Computed values

crystal; system; functional; remark; quadrupole coupling C_Q of ¹¹⁵In [MHz]
melt-quenched amorphous InGaZnO₄ (quench rate 3 K/ps); In atom (bonded to 6 O at 2.05 to 2.30 Å), defect-free, quenched sample 4; LAK on r2SCAN geometries; "such values missed their lab check, which had only other elements; a learned potential made the glass"; -111